Calculated properties

Compound; Case; Functional; Remark; Result
Co–Ag pair (neutral atoms, isolated); classical trajectories on the repulsive branch of the lowest potential curve found, at the stated c.m. energy; scalar-relativistic CCSD(T); "not checked against measurements; less sure, as one determinant describes the pair poorly"; "momentum-transfer cross section (at 100 eV) 4.13 Å²; momentum-transfer cross section (at 300 eV) 2.56 Å²; momentum-transfer cross section (at 1000 eV) 1.40 Å²; momentum-transfer cross section (at 3000 eV) 0.766 Å²"
amorphous SiO2 with 4.1 OH per nm²; "HfCl4 adsorbed on a full inhibitor layer of 1,3-dimethylimidazol-2-ylidene (bound by IMe + H* → C5H9N2*; 0.7 per nm²), 1.45 nm² cell, gas at 10 Pa"; transition-state theory on rev-vdW-DF2//r2SCAN+rVV10; "not checked against measurements; one patch of a glass that a learned potential made; the slab has a lower form; with estimated vibrations"; log10 of the equilibrium fractional coverage by the intact molecule, ignoring reactions (250 °C) 0.0
dissociation of adsorbed SiH2OC(CH3)(CHC(CH3)(O)) into adsorbed SiHOC(CH3)(CHC(CH3)(O)) and an adsorbed H atom on the (211) surface of Ir; -; rev-vdW-DF2; "not checked against measurements; a pose with a barely broken bond is lower"; reaction energy (each species adsorbed separately) -1.31 eV
dissociative electron ionisation of an isolated TiHF molecule into TiF⁺, atomic hydrogen and 2 outgoing electrons; -; CCSD(T)//ωB97X-D3(BJ); not checked against measurements; thermochemical threshold energy at 0 K 9.82 eV